{"formula": "bixbyite In2O3", "sg": "Ia-3", "case": "C on O's site next to Sn on In's site, in its lowest form at each charge", "xc": "r2SCAN", "remark": "the supercell may bias an open shell's anisotropy; not checked against measurements", "P_min (q = 0), lowest principal value of the elastic dipole tensor Pij (P > 0 for expansion) [eV]": 2.4, "middle principal value of the elastic dipole tensor Pij at q = 0 (positive = expands the crystal) [eV]": 2.9, "maximum eigenvalue of the elastic dipole tensor Pij for q = 0 (positive = expansive) [eV]": 5.6}
{"formula": "cubic ZnTe (zinc telluride)", "sg": "F-43m, cubic", "case": "substitutional nickel impurity at the zinc site, in its lowest form at each charge", "xc": "HSE06", "remark": "not checked against measurements", "P_min (q = 0), lowest principal value of the elastic dipole tensor Pij (P > 0 for expansion) [eV]": -2.0, "middle principal value of the elastic dipole tensor Pij at q = 0 (positive = expands the crystal) [eV]": -2.0, "maximum eigenvalue of the elastic dipole tensor Pij for q = 0 (positive = expansive) [eV]": 0.7}
{"formula": "C", "sg": "Fd-3m", "case": "Sn on C's site next to interstitial H, in its lowest form at each charge", "xc": "r2SCAN", "remark": "the pair may not be bound", "P_min (q = 0), lowest principal value of the elastic dipole tensor Pij (P > 0 for expansion) [eV]": 47.7, "middle principal value of the elastic dipole tensor Pij at q = 0 (positive = expands the crystal) [eV]": 55.4, "maximum eigenvalue of the elastic dipole tensor Pij for q = 0 (positive = expansive) [eV]": 81.5}
{"formula": "4H-silicon carbide", "sg": "P6_3mc, hexagonal", "case": "nitrogen–carbon complex (N_i–C_i), in its lowest form at each charge", "xc": "HSE06", "remark": "not checked against measurements", "lowest eigenvalue of the elastic dipole tensor in charge state +1, with the Fermi level at the VBM (positive for lattice expansion) [eV]": 5.5, "middle of the three eigenvalues of the elastic dipole P, charge state q = +1, Fermi level pinned at the VBM, P > 0 for expansion [eV]": 13.5, "highest elastic dipole principal value for the defect with charge +1, Fermi level at the top of the valence band (expansion positive) [eV]": 61.3}
{"formula": "wurtzite gallium nitride", "case": "cadmium–cadmium complex (Cd_Ga–Cd_Ga), in its lowest form at each charge", "xc": "r2SCAN", "remark": "the spin is unsure; not checked against measurements", "lowest eigenvalue of the elastic dipole tensor in charge state +1, with the Fermi level at the VBM (positive for lattice expansion) [eV]": 17.3, "middle of the three eigenvalues of the elastic dipole P, charge state q = +1, Fermi level pinned at the VBM, P > 0 for expansion [eV]": 21.2, "highest elastic dipole principal value for the defect with charge +1, Fermi level at the top of the valence band (expansion positive) [eV]": 21.7}
{"formula": "quartz-type germanium dioxide", "case": "argon interstitial defect, in the lowest form on its migration path", "xc": "r2SCAN", "remark": "not checked against measurements", "P_min (q = 0), lowest principal value of the elastic dipole tensor Pij (P > 0 for expansion) [eV]": 5.0, "middle principal value of the elastic dipole tensor Pij at q = 0 (positive = expands the crystal) [eV]": 6.6, "maximum eigenvalue of the elastic dipole tensor Pij for q = 0 (positive = expansive) [eV]": 15.6}
{"formula": "baddeleyite-type hafnium oxide", "case": "hydrogen–niobium complex (H_i–Nb_Hf), in its lowest form at each charge", "xc": "r2SCAN", "remark": "not checked against measurements", "P_min (q = 0), lowest principal value of the elastic dipole tensor Pij (P > 0 for expansion) [eV]": -3.5, "middle principal value of the elastic dipole tensor Pij at q = 0 (positive = expands the crystal) [eV]": -1.0, "maximum eigenvalue of the elastic dipole tensor Pij for q = 0 (positive = expansive) [eV]": 1.0}
{"formula": "beta-gallium oxide", "case": "vacancy–calcium complex (V_O–Ca_Ga), in its lowest form at each charge", "xc": "r2SCAN", "remark": "not checked against measurements", "lowest eigenvalue of the elastic dipole tensor in charge state -1, with the Fermi level at the VBM (positive for lattice expansion) [eV]": 3.4, "middle of the three eigenvalues of the elastic dipole P, charge state q = -1, Fermi level pinned at the VBM, P > 0 for expansion [eV]": 8.6, "highest elastic dipole principal value for the defect with charge -1, Fermi level at the top of the valence band (expansion positive) [eV]": 8.9}